r2SCAN+rVV10 predicts that the reaction Si-O + H2 → Si-H + H-O of one molecule with one Si-O bond in non-crystalline Al₂SiO₅ (at one 1.61 Å bond picked as typical, with the attacked Si bonded to 4 O, and the leaving O to 2 Si at an angle of 144° to the bond) (remark: a learned potential made the glass) has a calculated gap of the cell at Γ (before the molecule comes) of 4.63 eV, a calculated gap of the cell at Γ (with the molecule beside it, before it reacts) of 4.69 eV, a calculated gap of the cell at Γ (at the transition state) of 4.64 eV and a calculated gap of the cell at Γ (in the product) of 4.66 eV.
LAK on r2SCAN geometries gives a Ga atom (bonded to 4 O; to 5 O without the defect; 3.77 Å from the defect) at two interstitial H from a split H2 (charge 0; as one H on metal and a hydroxyl; the metals nearest to either H are Zn at 1.7 Å, Zn at 2.0 Å, In at 2.5 Å, In at 2.6 Å and In at 2.6 Å) in amorphous In-Ga-Zn-O (In:Ga:Zn = 5:1:3) (remark: such values missed their lab check; a learned potential made the glass) a quadrupole coupling C_Q of ⁷¹Ga of -22.4 MHz.
TASK gives interstitial hydrogen close to the interface between HfO₂ and GaAs(110) (1.7 Å into the amorphous HfO2 from interface 2, the lower (110) face of GaAs against HfO2, bonded to 1 O at charge +1, bonded to 1 Ga + 1 Hf at charge -1) (remark: one site in one model; one charge is only metastable; the H stays a proton, with its electrons on the stack's own atoms; its depth differs with its charge; the same calculation in HSE06 missed its lab check) a transition level above valence band of GaAs (0/-1) of -0.29 eV.
DFT-HSE06 predicts that the fluorine–zinc complex (FO–ZnAl) in α-Al₂O₃ [R-3c] (charge +1, spin 1/2, about C1 symmetry, nucleus: Al with 6 O at 1.83 to 1.99 Å, 1.91 Å from the atom with the most spin) (remark: the isotropic part lacks core polarization) has a principal ²⁷Al hyperfine value (smallest in size) of -19.5 MHz, a principal ²⁷Al hyperfine value (middle in size) of -22.1 MHz and a principal ²⁷Al hyperfine value (largest in size) of -22.6 MHz.
HSE06 on r2SCAN+rVV10 geometries predicts that a free-standing (101) film of 3 cation layers cut from tetragonal (P42/nmc) HfO2 (indexed on a 3.6 × 3.6 × 5.2 Å cell, with 4 H2O taken up on each face per 45 Å² cell) (remark: not checked against measurements; the bare film is only metastable; it may have no barrier to the lower form; sensitive to the arrangement of H; only metastable) has a change in ionisation energy from the bare film (from the bulk band edge, mean of both faces) of -1.93 eV.
DFT-r2SCAN gives an O atom (neighbours Zn at 1.92 Å (which has 4 O), Zn at 1.93 Å (4 O), Zn at 2.02 Å (3 O), Zn at 2.06 Å (5 O); 3.53 Å from the defect) at an O vacancy (charge 0; the missing O was bonded to 1 Ga and 3 Zn; nearest metals Zn at 1.7 Å, Zn at 1.8 Å, Zn at 1.9 Å, Ga at 3.0 Å and Zn at 3.2 Å) in Ga-Zn-O in the amorphous phase (Ga:Zn at. ratio 1:2) (remark: such values missed their lab check; a learned potential made the glass; includes a lasting rearrangement of the glass) a quadrupole coupling C_Q of ¹⁷O of -1.77 MHz and a field-gradient asymmetry η of 0.66.
r2SCAN + Boltzmann transport with a constant mean free path gives Lu₇Pd₂Te₂ [Imm2] (r2SCAN structure, axes a < c < b) (remark: not checked against measurements) a transverse orbital magnetoresistance Δρ/ρ (averaged over three axes, with field times mean free path at 100 T nm) of 2.3 %, a transverse orbital magnetoresistance Δρ/ρ (averaged over three axes, with field times mean free path at 1000 T nm) of 83 %, a longitudinal orbital magnetoresistance Δρ/ρ (averaged over three axes, with field times mean free path at 100 T nm) of 1.1 % and a longitudinal orbital magnetoresistance Δρ/ρ (averaged over three axes, with field times mean free path at 1000 T nm) of 33 %.
ωB97X-D3(BJ) gives the reactant complex (RC) for the ligand-exchange reaction NiHCl + SiH₄ → NiH₂ + SiH₃Cl in the gas phase (triplet) a Si-Cl distance (bond that the reaction forms) of 4.09 Å and a Si-Cl Mayer bond order (bond that the reaction forms) of 0.00.
ωB97X-D3(BJ) gives the pre-reaction complex of the gas-phase insertion SnCl₂ + SiF₂ → Sn(SiClF₂)Cl (singlet) a Sn-Cl distance (bond that the reaction breaks) of 2.52 Å, a Sn-Cl Mayer bond order (bond that the reaction breaks) of 0.60, a Sn-Si distance (bond that the reaction forms) of 3.31 Å, a Sn-Si Mayer bond order (bond that the reaction forms) of 0.04, a Si-Cl distance (bond that the reaction forms) of 2.46 Å and a Si-Cl Mayer bond order (bond that the reaction forms) of 0.54.
r2SCAN on HSE06 geometries predicts that Bi on Si's site in diamond cubic Si [Fd-3m] (charge 0, spin 1/2, about Td symmetry, nucleus: Si with 4 Si at 2.36 Å, 6.8 Å from the atom with the most spin, mean of 4 alike) (remark: the cell is far too small for this state) has a net spin on the atom (in its Voronoi cell) of 0.002 electrons.
DFT-r2SCAN gives the bcc W(110) / Mo-terminated A15 Mo3Si(001) junction (listed from the bottom up, matched at 20:6 surface cells, strained by up to 1.7%, each crystal's close-packed rows turned from the last one's by 10°) (remark: an idealized interface; a layer is distorted or partly rebuilt; a lower structure may exist) a net Bader charge per area of the lower W of -0.4 e/nm² and a net Bader charge per area of the upper Mo3Si of 0.4 e/nm².
PBEsol ΔSCF on r2SCAN+rVV10 geometries predicts that a surface O atom (bonded to 3 La, and to Si of the adsorbate; 0.1 Å below the adsorbate-free surface's top heavy atom) beside reacted SiH2I2 (split into H2ISi (on O) and I (on La)) on hydroxylated hexagonal La₂O₃(0001) surface at a coverage of 10.0 OH nm⁻² (coverage 0.83 per nm²) (remark: its lab check passed, but had no case like this; one of several forms of this termination; the surface is metastable, as it has a lower form; the substrate's O line converged slowly; other products may be lower; a little less sure, as it converged slowly) has a core-level O 1s binding-energy shift (relative to the substrate's own line) of 1.67 eV.
PBEsol on rescaled r2SCAN geometries predicts that oxygen in an interstitial position (Oᵢ) in NbSi₂ [P6₂22] (under 1 bar each of H2O and H2, if no compound forms) (remark: not checked against measurements) has a log10 of the solubility in O atoms per host atom (100 °C) of -30.6, a log10 of the solubility in O atoms per host atom (400 °C) of -18.0 and a log10 of the solubility in O atoms per host atom (800 °C) of -11.9.
LAK on r2SCAN geometries gives an O atom (bonded to 3 In and 1 Zn; 2.88 Å from the defect) at an O vacancy with one H 2.5 Å away (charge -1; as H on metal; the missing O was bonded to 3 In and 1 Ga; the metals nearest to the vacant site are Ga at 1.6 Å, In at 2.1 Å, In at 2.2 Å, In at 2.4 Å and In at 3.6 Å) in amorphous In-Ga-Zn-O (In:Ga:Zn = 10:1:1) (remark: such values missed their lab check; a learned potential made the glass; the structure isn't a minimum in HSE06; metals trap two of the electrons, and in HSE06 such forms are almost never as stable as charge +1) a quadrupole coupling C_Q of ¹⁷O of -2.62 MHz.
DFT-r2SCAN predicts that a substitutional platinum dopant (PtOs) in Os [P6₃/mmc] has a Bader charge of Pt of -0.47 e, a magnetic moment of Pt of 0 μB, a relaxation volume of 1.0 Å³ and a shortest Pt-Os distance of 2.70 Å.
r2SCAN+rVV10 gives the band of the antisymmetric N-C stretch of CH3 bonded to N (mixed with the rock of CH3 bonded to N; one mode per cell) at the reacting site before the step O-Hf(C5H5)(NMe2)(OH)* + H2O → O-Hf(C5H5)(OH)2* + HNMe2 (earlier: HfCp(NMe2)3 binds at O-H and loses NMe2 as HNMe2, then H2O replaces the grafted group's NMe2 with OH, releasing HNMe2) on low-cristobalite SiO₂(101) (single-silanol coverage: 4.9 nm⁻²) (1.6 nm² cell) (remark: not checked against measurements) an infrared intensity (per cell, field normal to the surface) of 0.3 km/mol.
DFT-HSE06 predicts that the indium–manganese complex (InGa–MnGa) in GaN (charge -1, spin 5/2, about Cs symmetry, nucleus: Ga with 4 N at 1.90 to 1.96 Å, 3.16 Å from the atom with the most spin, mean of 2 alike) has a quadrupole coupling eQVzz/h of ⁶⁹Ga of -12.8 MHz, a field-gradient asymmetry η of 0.23, a net spin on the atom (in its Voronoi cell) of 0.011 electrons, a net s spin on the atom (in its PAW sphere) of 0.002 electrons, a net p spin on the atom (in its PAW sphere) of 0.003 electrons and a net d spin on the atom (in its PAW sphere) of 0.003 electrons.
RPBE//r2SCAN+rVV10 predicts that the reaction Sc* + H(Me2amd)(g) → Sc(Me2amd)* + H* (on O) (Me2amd = N,N'-dimethylacetamidinate) at a top Sc atom (originally bonded to 5 O) on bare bixbyite-type Sc₂O₃(111) (1.67 nm² cell) (remark: not checked against measurements; a state may be metastable) has a reaction energy of the ligand's uptake of -0.26 eV.
r2SCAN+rVV10//rev-vdW-DF2 predicts that the reaction Al(N(CH3)2)3* + ZrCl4* → Al(N(CH3)2)3Cl* + ZrCl3* on Al-terminated D023-ZrAl3(110) (remark: this method puts whole depositions too far uphill) has a reaction energy (each species adsorbed separately) of 0.94 eV.
RPBE on rescaled rev-vdW-DF2 geometries gives inward fluorine diffusion at NiAl(100) (Al-terminated) (1.5 F atoms/nm², from its most stable site up to 2.15 Å deep to that 2.15 to 4.3 Å deep) (remark: not checked against measurements) an overall barrier (without zero-point energy) of 1.01 eV.
PBEsol on rescaled r2SCAN geometries gives a freestanding [110]-oriented nanowire, 1.35 nm in diameter, of CoSi [P2₁3] (84 atoms per repeat, as Co42Si42) a density of states at the Fermi level of 0.590 states/(eV atom).
transition-state theory with Eckart tunneling on r2SCAN-D4//ωB97X-D3(BJ) predicts that the vapor-phase ligand metathesis of TiH₂F₂ with SiH₄ giving TiH₃F and SiH₃F (remark: not checked against measurements) has a log10 of the rate constant in cm³ molecule⁻¹ s⁻¹ (100 °C, high-pressure limit) of -25.9, a log10 of the rate constant in cm³ molecule⁻¹ s⁻¹ (200 °C, high-pressure limit) of -22.7, a log10 of the rate constant in cm³ molecule⁻¹ s⁻¹ (300 °C, high-pressure limit) of -20.8 and a log10 of the rate constant in cm³ molecule⁻¹ s⁻¹ (400 °C, high-pressure limit) of -19.5.
DFT-HSE06 gives a vanadium-on-silicon substitution paired with a carbon vacancy in 4H-SiC [P6₃mc] (on the hexagonal site of C and the hexagonal site of Si, net spin 2 μB at charge +1 and 1 μB at charge 0) (remark: the spin is unsure) a transition level above valence band (+1/0) of 1.48 eV and a transition level below conduction band (+1/0) of 1.66 eV.
rev-vdW-DF2 gives MoF₆ on the (110) surface of molybdenum precovered with 10.7 oxygen atoms per nm² (1.12 nm² cell) (remark: the layer rearranges into a higher form than its reference, and a lower one may exist; an adsorbed state may be short-lived; the layer has a lower arrangement that the search missed) a shortest bond from adsorbate F to surface Mo of 2.16 Å and a longest Mo-F bond length within the adsorbate of 2.12 Å.